Simulation summary

PBEsol+DMFT at 600 K with a fixed double counting predicts that L12 TiCo3 has a proportion of states on the magnetic ions at the poorer edge of the DMFT band gap, defined as 0 if the gap is absent or set by a broad band of 0.0 %.
hybrid DFT (HSE06) predicts that Ga4SiS4 (I-4, tetragonal) has a calculated bandgap of 3.08 eV.
r2SCAN+rVV10 predicts that NaAgHgO2 (Cc, monoclinic) has a net magnetic moment μ of 0.00 Bohr magnetons per atom.
DFT (r2SCAN) predicts that CoPd3Be4 (P4/mmm) has a ρ of 8.25 g cm⁻³, an energy above the convex hull of competing phases of -5 meV per atom, an atomisation energy per atom of 4.53 eV per atom and a density of states at the Fermi level of 0.14 per eV per atom.
hybrid DFT (HSE06) gives ZnNiGa2S4 (I-4, tetragonal) a calculated lowest direct bandgap of 0.86 eV.
r2SCAN+rVV10 predicts that CsTlHgSe2 (Pmc21, orthorhombic) has a G of 7 GPa and a Young's modulus of 19 GPa.
HSEsol gives CsBiCl6 (F-43m, cubic) an enthalpy of formation of -1.02 eV per atom.
spin-polarised G0W0@HSE06 (with PBE+U's spin-orbit coupling added) gives post-perovskite NaCoF3 a conduction-band-edge exchange splitting ΔE_ex (G₀W₀/HSE06 + SOC) of 0.00 eV, a G0W0(HSE06) quasiparticle gap including SOC of 7.61 eV and an energy of the lowest unoccupied d state above the CBM (G0W0 on HSE06, with SOC) of 0.49 eV.
hybrid DFT (HSE06) gives ThMn4As4 (P2/m, monoclinic) a calculated lowest direct bandgap of 0.19 eV.
DFT (LDA) gives Co2Si3 (P-4c2) a net magnetic moment μ of 0.00 Bohr magnetons per atom.
DFT (r2SCAN) gives K2VAsO5 (Pm, monoclinic) a V/N of 17.6 Å3/atom.
DFT (PBEsol) gives NaGeO(AsO4) (C2/c) a ρ of 4.65 g cm⁻³.
r2SCAN+rVV10 with independent particles and G0W0's gap predicts that TaI2Cl2 (Immm, orthorhombic) (gap: G0W0, wavelength: 450, thickness: 500) has a variation of the optical absorption onset with polarisation of 0.68 eV, an optical absorption coefficient α at 450 nm of 0.23 per μm, a theoretical maximum solar cell efficiency for a film 500 nm thick of 8.6 % and a high-frequency dielectric constant ε_∞ in the independent-particle approximation of 5.50.
r2SCAN+rVV10 gives CsAl2F7 (Pmma, orthorhombic) a G of 39.4 GPa and a Young's modulus of 97.3 GPa.
r2SCAN+U predicts that K2LiCrF6 (P4/mmm, tetragonal) has an enthalpy of formation of -3.07 eV per atom.
DFT (r2SCAN) gives KCrF3 (Pm-3m, cubic) a net magnetic moment μ of 0.80 Bohr magnetons per atom.
DFT (PBE) gives KNb4O6 (P4/mmm) an enthalpy of formation of -2.27 eV per atom.
DFT (r2SCAN) gives LiAgCoF6 (Pc, monoclinic) a V/N of 11.9 Å3/atom.
r2SCAN+rVV10 gives Tl2PbSnS4 (P21, monoclinic) a B_0 of 32 GPa.
DFT (PBE) gives Ba2Pt2Ge (Fdd2, orthorhombic) a ρ of 9.22 g cm⁻³, an atomisation energy per atom of 4.49 eV per atom and a density of states at the Fermi level of 0.30 per eV per atom.
r2SCAN+U+rVV10 gives Sr2MnO3F (P4/nmm, tetragonal) a ρ of 5.17 g cm⁻³.
DFT (r2SCAN) predicts that TlCo2PtO6 (P312, trigonal) has a calculated bandgap of 0.09 eV.
HSEsol predicts that YAgSe2 (I41md, tetragonal) has a calculated bandgap of 1.35 eV.
r2SCAN+rVV10 gives AgF4 (Fdd2, orthorhombic) a V/N of 12.9 Å3/atom.